DFT results

Crystal & System & Functional & Remark & E_peak (O K-edge XAS, peak 5 of 5) [eV] \\
\hline
amorphous phase of In-Ga-Zn-O with 5:1:3 cation stoichiometry & O atom (neighbours Zn at 2.03 Å (which has 5 O), Zn at 2.06 Å (5 O), In at 2.08 Å (5 O), In at 2.32 Å (5 O)), quenched structure 6, no defects, broadening of 1 eV, energy axis shifted so the ZnO peak matches experiment & r2SCAN with half a core hole & such values missed their lab check; a learned potential made the glass & 544.1 \\
amorphous In-Ga-O with In:Ga = 1:1 & O atom (neighbours Ga at 1.84 Å (which has 4 O), In at 2.09 Å (5 O), Ga at 2.19 Å (5 O)), quenched structure 8, no defects, broadening of 1 eV, energy axis shifted so the ZnO peak matches experiment & r2SCAN with a full core hole & such values missed their lab check; a learned potential made the glass & 546.8 \\